Crystal, Space group, Method, DOS at the Fermi level [per eV per atom]
Ca3Au4P2, C2/m, r²SCAN, 0.17
RhZn3, I4/mmm, r²SCAN, 0.33
La4Bi2N, P21/m, r2SCAN+rVV10, 0.58
ScPt4ZnGa2, P4/mmm, r²SCAN, 0.26